Computed values

[r²SCAN] Ba1 In2 O4 in Fd3̄m, no. 227, neutral O self-interstitial, 28-atom cell: largest atomic shift in the host crystal = 0.740 angstrom
[r²SCAN] Mg1 Pb7 Se8 in P1̄, no. 2, neutral Cu interstitial, 32-atom cell: largest atomic shift in the host crystal = 0.252 angstrom
[r²SCAN] Br6 Cs2 Mn1 Sr1 in P3̄m1, no. 164, neutral Mn self-interstitial, 30-atom cell: largest atomic shift in the host crystal = 1.186 angstrom
[r²SCAN] Ge1 N3 Sr3 in R3̄, no. 148, neutral F interstitial, 28-atom cell: largest atomic shift in the host crystal = 0.196 angstrom
[r²SCAN] Ir3 Y2 Zn1 in R3̄m, no. 166, neutral O interstitial, 24-atom cell: largest atomic shift in the host crystal = 0.354 angstrom
[r²SCAN] CsAcSSe in R3m, neutral H interstitial, 28-atom cell: largest atomic shift in the host crystal = 0.142 angstrom
[r²SCAN] SnGe11 in Pm, neutral Ge vacancy (site 2 of 11), 24-atom cell: largest atomic shift in the host crystal = 2.153 angstrom
[HSE06] Ba1 Ca1 Hf2 O6 in Imm2, no. 44, neutral vacancy on the O sublattice (site 3 of 3), 30-atom cell: largest atomic shift in the host crystal = 0.235 angstrom
[r2SCAN+D3(BJ)] S6 Ti1 Zr2 in P3̄m1, no. 164, neutral Cu interstitial, 36-atom cell: largest atomic shift in the host crystal = 0.109 angstrom
[r²SCAN] Rh2Pt9Au in P4/mmm, neutral N interstitial, 24-atom cell: largest atomic shift in the host crystal = 0.232 angstrom
[r²SCAN] Sb3 Zr5 in P6₃/mcm, no. 193, neutral Sb self-interstitial, 48-atom cell: largest atomic shift in the host crystal = 0.191 angstrom
[r²SCAN] TlSe-type KInS₂ in I4/mcm, no. 140, neutral K self-interstitial, 32-atom cell: largest atomic shift in the host crystal = 1.307 angstrom
[r²SCAN] In12 Mg1 Sn3 in P4/mmm, no. 123, neutral vacancy on the In sublattice (site 2 of 5), 32-atom cell: largest atomic shift in the host crystal = 0.180 angstrom
[r²SCAN] Ir1 La1 O6 Sb1 in P312, no. 149, neutral vacancy on the O sublattice, 27-atom cell: largest atomic shift in the host crystal = 0.270 angstrom
[r²SCAN] Cd1 Cu2 S3 Se1 Sn1 in Cm, no. 8, neutral S self-interstitial, 32-atom cell: largest atomic shift in the host crystal = 0.911 angstrom
[r²SCAN] Ag2In in Pnma, neutral C interstitial, 24-atom cell: largest atomic shift in the host crystal = 0.183 angstrom
[r²SCAN] Cd4 Se3 Te1 in Amm2, no. 38, neutral Se self-interstitial, 32-atom cell: largest atomic shift in the host crystal = 1.220 angstrom
[r²SCAN] Ba1 Cu1 Sb1 Sn1 in P2₁/m, no. 11, neutral Cu self-interstitial, 32-atom cell: largest atomic shift in the host crystal = 0.374 angstrom
[r²SCAN] Ca2MnWO6 in P21/c, neutral O interstitial, 40-atom cell (remark: not the ground state): largest atomic shift in the host crystal = 1.477 angstrom
[HSE06] Ba2 Bi1 Nb1 O6 in R3̄, no. 148, neutral vacancy on the O sublattice, 30-atom cell: largest atomic shift in the host crystal = 0.665 angstrom
[r²SCAN] Hf1 Ni2 Rh1 in P4/mmm, no. 123, neutral C interstitial, 32-atom cell: largest atomic shift in the host crystal = 0.084 angstrom
[r²SCAN] ullmannite-type PdSbSe, neutral C interstitial, 24-atom cell: largest atomic shift in the host crystal = 0.947 angstrom
[r²SCAN] C2 Ge7 Si7 in Cm, no. 8, neutral H interstitial, 32-atom cell: largest atomic shift in the host crystal = 0.613 angstrom
[PBEsol] Cu4 Mg1 Sc2 Y1 in R3̄m, no. 166, neutral B interstitial, 32-atom cell: largest atomic shift in the host crystal = 0.601 angstrom